Simulation summary

compound & space group & functional & result \\
\hline
MoSe6W2 & P3m1, no. 156 & r²SCAN+rVV10 and r²SCAN & hole Frohlich coupling 0.026; hole polaron binding 0.89 meV; hole polaron mass 1.0 m_e; mean longitudinal polar phonon 34 meV \\
ν-dysprosium orthoborate & - & DFT (r2SCAN) & hole Frohlich coupling 5.54; mean longitudinal polar phonon 61 meV \\